Calculated properties

Formula, Space group, System, Functional, Defect formation energy [eV]
HfZrS₃Se, "P3m1, trigonal", "neutral V_{S} (site 2 of 3), 24-atom simulation cell, with respect to the elemental phases", PET-OMat-S+D3(BJ) (machine-learned potential), 4.0